monoclinic CdSbSe₃ in C2/m, two-dimensional crystal, 1 ML
functional: PBE+D3(BJ)
EA: 4.81 eV

(010)-oriented monoclinic Ge₂NPO surface in Cc, 12.4 Å slab
functional: HSE06@PBE
EA: 4.00 eV

(100)-oriented monoclinic AlTaO₄ surface in C2/m, 11.6 Å slab
functional: DFT-PBEsol
EA: 3.76 eV

monoclinic ZrO2 in P21/c, (010) surface, 7.9 Å film
functional: HSE06@PBE
EA: 1.33 eV
experimental value: ZrO2 (phase not stated): electron affinity 2.07 eV

(11-20)-oriented rhombohedral ordered Ga₀.₅Al₀.₅Sb surface in R3m, 6.6 Å slab
functional: DFT-r2SCAN
EA: 4.70 eV

GeSiO4 in P21, (001) surface, 14.3 Å film
functional: DFT-PBE
EA: 5.46 eV

YNbO4 in P2/c, (001) surface, 7.9 Å film
functional: DFT-PBEsol
EA: 3.65 eV

MgSnI₅Br, two-dimensional crystal
functional: DFT (LDA)
remark: doubtful
EA: 5.67 eV